Compound  Case  Theory  Remark  Result
amorphous InGaZnO4 of low density (4.75 g/cm³)  O atom (bonded to 2 In and 1 Ga; 2.79 Å from the defect) at interstitial H (charge -1; as H on metal; nearest metals In at 1.8 Å, Ga at 3.0 Å, Ga at 3.0 Å, In at 3.0 Å and Zn at 3.1 Å)  HSE06 on r²SCAN geometries  such values missed their lab check; a learned potential made the glass; usually not the lowest form at this charge  C_Q(¹⁷O) -3.37 MHz
gaseous LuMe2  name: dimethyllutetium  binary-encounter-Bethe (BEB) theory on Hartree-Fock orbitals with an ωB97M-V threshold  not checked against measurements; Hartree-Fock's electronic state may differ from DFT's  maximum of the total ionization cross section σ_ion(E) for electron collisions 10.9 Å²; electron impact energy at maximum σ_ion 66 eV
bare RuAl(110) surface  surface Al atom (bonded to 6 Ru and 3 Al, and to N of the adsorbate; level with the adsorbate-free surface's top heavy atom) beside adsorbed atomic N, adsorption density 1.00 nm⁻²  RPBE ΔSCF on r²SCAN+rVV10 geometries  its lab check passed, but had no case like this  Al 2p3/2 binding energy shift relative to the substrate peak 0.56 eV
one CO molecule on a freestanding h-BN monolayer with one hydrogen-passivated nanopore (a six-atom hexagon removed, 6 rim atoms, one H per rim atom)  in its physisorption well on the way out  HSE06-D3(BJ) on r²SCAN+rVV10 geometries  -  theoretical HOMO–LUMO gap at the Γ point in a periodic sheet of 72 atoms 5.12 eV
phosphosilicate glass (PSG) with P:Si = 1:8 (Si32P4O74 model)  reaction Si-O + HBr → Si-Br + H-O of one molecule with one Si-O bond, for one 1.63 Å Si–O bond selected for low product energy, attacked Si coordinated by 4 O, leaving O by 2 Si, Si–O–Si angle 137°  transition-state theory on r²SCAN+rVV10  not checked against measurements; the glass is a bond-switching model; may be several orders of magnitude too high; rough, as the saddle's unstable mode wasn't resolved; no tunnelling or back reaction  log₁₀ of the elementary-step rate constant in s⁻¹ once the molecule has reached the bond, at 25 °C -35.3; log₁₀ k_eff (effective rate per bond in s⁻¹, equilibrium with 1 bar gas, 25 °C) -35.4
4H-SiC  Si monovacancy, 4H polytype, charge -2, spin 1, on the quasi-cubic site of Si, about Cs symmetry, nucleus: Si with 4 C at 1.82 to 1.91 Å, 3.68 Å from the atom with the most spin, mean of 4 alike  DD-PBE0 on HSE06 geometries  not fully relaxed  spin density integrated over the atom's Voronoi cell 0.007 electrons
dissociative attachment process e + CCl3Br → Br⁻ + CCl3 in the gas phase  -  r²SCAN-D4//ωB97X-D3(BJ)  not checked against measurements  reaction threshold energy from thermochemistry at 0 K -1.25 eV
zinc-blende BP  Ge-on-P substitution, atoms exchanged with reservoirs of the pure elements  rev-vdW-DF2 with HSE06 band edges  not checked against measurements  formation energy with the Fermi level at midgap 1.87 eV; most stable charge state with the Fermi level at midgap -1 e
Mo(110) with 0.9 F/nm² on the terrace  etch step *MoF2 + *F → MoF3(g) (the Mo is an adatom, and takes F from the terrace), 1.12 nm² slab cell  r²SCAN+rVV10  not checked against measurements; a structure isn't fully relaxed  ΔE_rxn before desorption of the products 0.79 eV
the gas-phase dissociation Hf(CH2SiMe3)Cl3 → HfCl3 + CH2SiMe3  -  PBE0-D3(BJ)//ωB97X-D3(BJ)  not checked against measurements  BDE(0 K) 3.50 eV
amorphous SiO2 with 4.1 OH per nm²  Cl atom (in Cl2HSi; bonded to Si; one of 2 alike) of the adsorbed product of the step O-H* + SiHCl3 → O-SiHCl2* + HCl, coverage 0.69 per nm²  r²SCAN ΔSCF on r²SCAN+rVV10 geometries  its lab check passed, but had no case like this; one small patch, and a learned potential made the glass; the surface is metastable, as it has a lower form; the product may have lower forms  EB(Cl 2p3/2) (adsorbate-free surface E_vac = 0, calibrated to one experimental line) 206.16 eV
gaseous C2F3Cl  name: chlorotrifluoroethylene  ωB97M-V without VV10//ωB97X-D3(BJ)  -  total dipole moment 0.48 D; isotropic static electronic polarizability 6.34 Å^3